Calculated properties

We ran HSE06 hybrid DFT on trigonal Li$_3$Sr$_2$NbP$_4$ (No. 164) and found that its calculated smallest direct band-gap energy E$_g$,dir is 1.20 eV, its calculated density is 3.10 g/cm3 and its energy above the convex hull of competing phases is 61 meV/atom.

We ran r2SCAN meta-GGA on cubic SrMgNiH$_4$ (No. 198) and found that its calculated density is 3.57 g/cm3, its energy above the convex hull of competing phases is -55 meV/atom and its cohesive energy E$_c$ is 3.00 eV/atom.

We ran Boltzmann transport with scattering in proportion to the density of states (r2SCAN's bands fitted to HSE06's, with spin-orbit coupling) on CuAuWTe4 (I222) (temperature: 600, bands: hse06, doping: 19) and found that its Seebeck coefficient α at 600 K for 10¹⁹ cm⁻³ electron doping with relaxation time τ ∝ 1/DOS is -435 μV K⁻¹ and its thermoelectric power for 10¹⁹ holes/cm³ at 600 K in the DOS scattering model is 366 μV K⁻¹.

We ran HSE06 hybrid DFT on MoTeSe (Pbca) and found that its calculated energy band gap is 1.65 eV.

We ran r2SCAN+rVV10 on monoclinic Pd$_5$P$_8$S$_2$ (No. 14) and found that its shear modulus μ is 39 GPa and its elastic modulus (E) is 102 GPa.

Experiment gives Si3N4 (P31c) a bulk modulus of 248 GPa (α, polycrystal). We ran r2SCAN meta-GGA on alpha-Si3N4 (P31c) and found that its incompressibility is 240 GPa.

When a (0001) slab of corundum-type V$_2$O$_3$ (No. 167) is calculated with r2SCAN meta-GGA, the E$_{surf}$ is 1.56 J/m2.

When the (001) surface of Ti2Ta2O9 (I41/amd) is calculated with r2SCAN meta-GGA (remark: may be polar), the E$_{surf}$ is 1.00 J/m2.

We ran perturbation theory (r2SCAN) on orthorhombic NaAlSbAs$_3$ (No. 62) (temperature: 600, bands: hse06, carriers: electrons, doping: 19) and found that its electronic contribution to the dielectric constant as entered in AMSET is 11.5.

When Sc3NiC4 (Immm) is calculated with DFT-LDA, the incompressibility is 204 GPa.

We ran r2SCAN+rVV10 on the (110) surface of Tl2PdAs4Se6S2 (C2/m) and found that its E$_{surf}$ is 0.18 J/m2.

We ran phonons alone in PBEsol, at 300 K, with spin-orbit coupling on Hf2TlC (P63/mmc) and found that its ρ$_{ph}$(300 K) with SOC is 12.36 μΩ-cm and its electron λ$_{mfp}$ (300 K, with SOC) is 18.2 nm.

As measured, NiCo2O4 (spinel, Fd-3m) has a density of 6.015 g/cm³ (X-ray density). We ran r2SCAN meta-GGA on inverse spinel NiCo$_2$O$_4$ (No. 74) and found that its calculated density is 6.04 g/cm3, its energy above the convex hull of competing phases is 12 meV/atom, its cohesive energy E$_c$ is 4.93 eV/atom and its total DOS at the Fermi energy is 0.37 per eV per atom.

We ran HSE06 hybrid DFT on monoclinic LuTiTaO$_6$ (No. 14) and found that its E$_f$ is -3.30 eV/atom.

When monoclinic SrRh$_2$O$_4$ (No. 11) is calculated with harmonic phonons in HSE06 (as a correction to r2SCAN's), the average vibrational frequency calculated with the HSE06 hybrid functional is 375 1/cm, the ZPE (HSE06) is 69.7 meV/atom, the HSE06-calculated lowest vibrational frequency among modes that double the unit cell (negative for an unstable mode) is 39 1/cm, the highest phonon wavenumber from the HSE06 hybrid functional is 661 1/cm, the HSE06-calculated single-axis √⟨u²⟩ of Sr at T = 0 K is 0.0394 Å and the HSE06 mean force constant of Sr is 118 N/m.

When hexagonal KTaO$_2$ (No. 194) is calculated with r2SCAN meta-GGA, the volume is 12.5 Å³ per atom.